Computed values

We ran DFT (r2SCAN) on Sn3Zn6Y2 (space group P-62m, hexagonal) and found that its ratio of absorption cross-section to particle volume for a small sphere suspended in water at wavelengths of 400 to 700 nm is 8.7 μm²/μm³ and its ratio of absorption cross-section to particle volume for a small sphere suspended in water at wavelengths of 700 to 1350 nm is 2.1 μm²/μm³. When Zn2Co4Fe2C (space group I4/mmm, tetragonal) is calculated with DFT (r2SCAN), the ratio of absorption cross-section to particle volume for a small sphere suspended in water at wavelengths of 400 to 700 nm is 16 μm²/μm³ and the ratio of absorption cross-section to particle volume for a small sphere suspended in water at wavelengths of 700 to 1350 nm is 5.4 μm²/μm³. We ran DFT (r2SCAN) on Ga2Ag5Mg5 (space group C2/m, monoclinic) and found that its ratio of absorption cross-section to particle volume for a small sphere suspended in water at wavelengths of 400 to 700 nm is 10 μm²/μm³ and its ratio of absorption cross-section to particle volume for a small sphere suspended in water at wavelengths of 700 to 1350 nm is 2.8 μm²/μm³. When Pd3NbSe4 (space group P-43m, cubic) is calculated with r2SCAN+rVV10, the ratio of absorption cross-section to particle volume for a small sphere suspended in water at wavelengths of 400 to 700 nm is 16 μm²/μm³ and the ratio of absorption cross-section to particle volume for a small sphere suspended in water at wavelengths of 700 to 1350 nm is 13 μm²/μm³. When Ga4Eu (space group I4/mmm, tetragonal) is calculated with DFT (r2SCAN), the ratio of absorption cross-section to particle volume for a small sphere suspended in water at wavelengths of 400 to 700 nm is 10 μm²/μm³ and the ratio of absorption cross-section to particle volume for a small sphere suspended in water at wavelengths of 700 to 1350 nm is 4.4 μm²/μm³. When CuRh5Fe4 (space group P4/mmm, tetragonal) is calculated with DFT (r2SCAN), the ratio of absorption cross-section to particle volume for a small sphere suspended in water at wavelengths of 400 to 700 nm is 9.6 μm²/μm³ and the ratio of absorption cross-section to particle volume for a small sphere suspended in water at wavelengths of 700 to 1350 nm is 3.7 μm²/μm³. We ran DFT (r2SCAN) on HfTiInC (space group P-3m1) and found that its ratio of absorption cross-section to particle volume for a small sphere suspended in water at wavelengths of 400 to 700 nm is 15 μm²/μm³ and its ratio of absorption cross-section to particle volume for a small sphere suspended in water at wavelengths of 700 to 1350 nm is 5.2 μm²/μm³. We ran DFT (r2SCAN) on Cu2TbLiP2 (space group P-3m1, trigonal) and found that its ratio of absorption cross-section to particle volume for a small sphere suspended in water at wavelengths of 400 to 700 nm is 12 μm²/μm³ and its ratio of absorption cross-section to particle volume for a small sphere suspended in water at wavelengths of 700 to 1350 nm is 3.5 μm²/μm³.